{"formula": "MgCdZnTe₃(010) slab", "sg": "Cm, no. 8", "case": "6.7 Å film", "xc": "hybrid DFT (HSE06)", "theoretical VBM–CBM gap [eV]": 2.69}
{"formula": "V₇Mo₂", "sg": "C2/m, no. 12", "xc": "PET-OMAD-S (machine-learned potential)", "formation energy [eV atom⁻¹]": -0.08}
{"formula": "Hf₅N₄(100) slab", "sg": "I4/m, no. 87", "case": "3.5 Å film", "xc": "BLYP", "density of states N(E) averaged over approximately EF ± 0.2 eV [states/eV per atom]": 0.658}
{"formula": "Mo₂WPt₆Cu₃", "sg": "Cmmm, no. 65", "xc": "optPBE-vdW", "density of states N(E) averaged over approximately EF ± 0.4 eV [states/eV per atom]": 0.598, "energy of mixing ΔE_mix (reference states: WPt₂Cu and MoPt₂Cu, both in space group P4/mmm) [meV atom⁻¹]": -1.556}
{"formula": "Ta₃TeS", "sg": "Cmcm, no. 63", "xc": "SevenNet-0 (machine-learned potential)", "remark": "doubtful: it includes the strain energy of another functional's geometry", "formation energy [eV atom⁻¹]": -0.55}
{"formula": "W₂Mo₃S₉Se", "sg": "Cm, no. 8", "case": "2D sheet, 1 layer", "xc": "PET-OMat-S+D3(BJ) (machine-learned potential)", "cleavage energy Ecl [J m⁻²]": 0.50}
{"formula": "C54 titanium disilicide", "sg": "Fddd, no. 70", "case": "lithium at the titanium position, 25% Li", "xc": "PBEsol+DMFT", "maximum long-time d-shell magnetic moment in the paramagnetic phase [Bohr magnetons]": 0.080, "largest instantaneous d-electron local moment [Bohr magnetons]": 1.647}
{"formula": "IrSn₂", "sg": "Fm3̄m, no. 225", "case": "germanium at the tin position, 12.5% Ge", "xc": "DFT (LDA)", "density of states N(E) averaged over approximately EF ± 0.4 eV [states/eV per atom]": 0.428}
{"formula": "Ti₃ZnC₂", "sg": "P6₃/mmc, no. 194", "case": "neutral vacancy on the carbon sublattice, 48-atom cell", "xc": "r2SCAN+D3(BJ)-ATM", "density of states N(E) averaged over approximately EF ± 0.4 eV [states/eV per atom]": 0.466}
{"formula": "Co₃Ni₂(0001) slab", "sg": "R3̄m, no. 166", "case": "10.0 Å film", "xc": "DFT (r2SCAN)", "average distance from each atom to its closest neighbor [angstrom]": 2.451, "z_max − z_min of the slab's atomic positions [angstrom]": 8.038, "minimum distance between any two atoms [angstrom]": 2.448}
{"formula": "BiSO₃F(010) slab", "sg": "P2₁/m, no. 11", "case": "14.2 Å film", "xc": "hybrid DFT (HSE06)", "conduction band minimum below the vacuum level [eV]": 2.82}
{"formula": "SrCu₃Ge₂", "sg": "P6₃/mmc, no. 194", "case": "neutral strontium interstitial, 36-atom cell", "xc": "DFT (r2SCAN)", "maximum host-atom displacement Δr_max [angstrom]": 0.528}